First-principles data

1. CrPbCs₂Cl₆ in I4/m, Ag on the Pb site, substituted fraction x = 1/4: r²SCAN (remark: doubtful: it includes the strain energy of another functional's geometry) ΔE_sub 0.7 eV
2. Ga₄CdO₇ in C2/c, Si on the Ga site (site 2 of 2), substituted fraction x = 1/8: GAM (remark: doubtful: it includes the strain energy of another functional's geometry) ΔE_sub -1.3 eV
3. orthorhombic cadmium diphosphide, Mg on the Cd site, substituted fraction x = 1/8: GGA-PBEsol ΔE_sub -0.7 eV
4. Nb4BSi in P4/mcc, V substituting for Nb, 1 in 16: MS1 (remark: doubtful: it includes the strain energy of another functional's geometry) ΔE_sub 0.4 eV
5. GaP (gallium(III) phosphide), Cl on the P site, substituted fraction x = 1/16: SevenNet-0 (machine-learned potential) ΔE_sub 0.0 eV
6. MgGeSn₂O₆ in R3, Bi on the Sn site (site 1 of 2), substituted fraction x = 1/8: mBEEF (remark: doubtful: it includes the strain energy of another functional's geometry) ΔE_sub 1.8 eV
7. Ta₄SrO₁₁ in P6₃22, Y on the Ta site (site 1 of 2), substituted fraction x = 1/8: SevenNet-l3i5 (machine-learned potential) ΔE_sub 3.4 eV
8. RhTaO4 in P2/c, Mn substituting for Rh, 1 in 4: HSE (remark: doubtful: it includes the strain energy of another functional's geometry) ΔE_sub -2.3 eV
9. Ga₂S₂Te in I4₁md, Rh on the Ga site, substituted fraction x = 1/16: GGA-PBEsol ΔE_sub 2.0 eV
10. B-tantala, Ir on the Ta site, substituted fraction x = 1/8: GGA-PBEsol ΔE_sub 8.6 eV
11. Ga7P6As in R3, Sn substituting for Ga (site 3 of 3), 1 in 14: r²SCAN ΔE_sub 2.2 eV
12. ordered Sn₀.₁₂₅Ge₀.₄₃₇₅Si₀.₄₃₇₅ in Pm, Al on the Sn site (next to 3 Ge and 1 Si), substituted fraction x = 1/4: LDA (remark: doubtful: it includes the strain energy of another functional's geometry) ΔE_sub -0.1 eV
13. In3AlSe6 in Cm, Hg substituting for In (4-fold site), 1 in 12: LDA (remark: doubtful: it includes the strain energy of another functional's geometry) ΔE_sub 1.6 eV
14. AlZn₂Ca₅ in Fmmm, Sn on the Zn site, substituted fraction x = 1/8: HSE (remark: doubtful) ΔE_sub -1.0 eV
15. SnGeSe₃ in P3̄1m, Bi on the Sn site, substituted fraction x = 1/6: MS-B86bl (remark: doubtful: it includes the strain energy of another functional's geometry) ΔE_sub -0.3 eV
16. AlMnV₄ in P4/mmm, Nb on the vanadium site (next to 4 Al, 1 Mn and 9 V), substituted fraction x = 1/16: r²SCAN+SOC ΔE_sub 0.3 eV
17. AlAuY in Pnma, Pt on the Au site, substituted fraction x = 1/8: r²SCAN+SOC (remark: doubtful: it includes the strain energy of another functional's geometry) ΔE_sub -0.9 eV
18. ordered In₁.₅Ga₁.₅Se₄ in R3̄m, S on the Se site (next to 2 Ga and 2 In), substituted fraction x = 1/16: optB88-vdW (remark: doubtful: it includes the strain energy of another functional's geometry) ΔE_sub -0.3 eV
19. Ir₃W in Pm3̄m, Ta on the W site, substituted fraction x = 1/8: r²SCAN ΔE_sub -1.9 eV
20. γ-molybdenum monocarbide in P6̄m2, Pd on the Mo site, substituted fraction x = 1/18: rev-vdW-DF2 (remark: doubtful: it includes the strain energy of another functional's geometry) ΔE_sub 3.3 eV
21. ZrNa₂Ge₂O₇ in P1̄, S on the O site (site 4 of 7), substituted fraction x = 1/14: GGA-PBEsol ΔE_sub 2.5 eV
22. t-hafnia, W on the Hf site, substituted fraction x = 1/16: r²SCAN+D3(BJ)-ATM ΔE_sub 6.3 eV
23. ordered PbS₀.₆₂₅Se₀.₃₇₅ in P2/m, Br on the Se site (site 1 of 2), substituted fraction x = 1/6: HSE (remark: doubtful: it includes the strain energy of another functional's geometry) ΔE_sub 0.3 eV
24. Mg3Y3AgCuZn in P3, Sn substituting for Zn, 1 in 6: r²SCAN ΔE_sub -1.2 eV
25. Zn₂BaSb₂ in I4/mmm, Te on the Sb site, substituted fraction x = 1/10: BEEF-vdW (remark: doubtful: it includes the strain energy of another functional's geometry) ΔE_sub -0.5 eV
26. Hf₃Ge₂ in P4/mbm, Na on the Hf site (4-fold site), substituted fraction x = 1/18: PET-OMAD-S (machine-learned potential) ΔE_sub 2.2 eV
27. RhSr₃N₃ in P6₃/m, Co on the Rh site, substituted fraction x = 1/4: HSE (remark: doubtful: the cell isn't fully relaxed) ΔE_sub -0.7 eV
28. Y₅LaSb₆ in C2/m, Sr on the Y site (site 3 of 3), substituted fraction x = 1/15: GGA-PBEsol ΔE_sub 0.9 eV
29. phenacite-type germanium(IV) nitride, Au on the Ge site, substituted fraction x = 1/18: LDA (remark: doubtful: it includes the strain energy of another functional's geometry) ΔE_sub 6.9 eV
30. Sn3PtS6Se2 in P3m1, Sb substituting for Se (next to 3 Pt), 1 in 6: r²SCAN (remark: doubtful: it includes the strain energy of another functional's geometry) ΔE_sub 1.0 eV
31. K₂NbCl₆ (potassium hexachloroniobate(IV)) in P4/mnc, Br on the Cl site (1-fold site), substituted fraction x = 1/24: r²SCAN ΔE_sub 0.4 eV
32. Ge5Si3C6 in Cm, Al substituting for Si (site 3 of 3), 1 in 9: r²SCAN+SOC (remark: doubtful: it includes the strain energy of another functional's geometry) ΔE_sub 0.0 eV